Simulation summary

With DFT-r2SCAN, we obtain for Al2 B1 N3 (P3m1, no. 156) an electron effective mass m* of 0.65 m0.
With DFT-PBE, we obtain for Ge3 N8 Si3 (Pm, no. 6) (biaxially strained by -0.75% in the (001) plane) an electron effective mass m* of 0.45 m0.
Calculations on Ga4SeS3 (P3m1) with r2SCAN+D3(BJ) yield an electron effective mass m* of 0.54 m0.
With rVV10, we obtain for BN (P63/mmc) (-1% biaxial strain in the (0001) plane) an electron effective mass m* of 0.55 m0.